DFT results

| Crystal | Space group | Case | Theory | Remark | Result |
|---|---|---|---|---|---|
| BaNiAuP | P4/nmm | (101) surface, 11.0 Å film | DFT (r2SCAN) | - | density of states within about 0.2 eV of the Fermi level 0.537 states/eV per atom |
| (11-20) AsCTi2 surface | R-3m, no. 166 | 7.9 Å thin film | DFT-PBEsol | - | density of states within about 0.2 eV of the Fermi level 0.409 states/eV per atom |
| Ag2Br6Rh | P-31m, no. 162 | - | DFT-PBEsol | - | density of states within about 0.2 eV of the Fermi level 0.922 states/eV per atom |
| (110) AgCu surface | P4/mmm, no. 123 | 4.1 Å thin film | r²SCAN+D4 | doubtful | density of states within about 0.2 eV of the Fermi level 0.253 states/eV per atom |
| V5Pt4Ni | P4/mmm | (101) surface, 10.5 Å film | BEEF-vdW | - | density of states within about 0.2 eV of the Fermi level 1.265 states/eV per atom |
| Co3Rh | P4/mmm, no. 123 | - | N12 | - | density of states within about 0.2 eV of the Fermi level 1.421 states/eV per atom; mean Fermi velocity 2.723 10⁵ m/s; spin polarisation near the Fermi level -37.13 %; largest spin moment on one atom 1.632 μB |
| HfMoNiTi | - | (110) thin film, ~9 Å thick, outermost Ni replaced by Pt | DFT-PBEsol | - | density of states within about 0.2 eV of the Fermi level 0.842 states/eV per atom |
| (100) Ca2Ir2Ni surface | Immm, no. 71 | 4.3 Å thin film | v2-sregTM | doubtful: the average over energy may be far from the value at the Fermi level itself, and can even change the other way | density of states within about 0.2 eV of the Fermi level 1.017 states/eV per atom |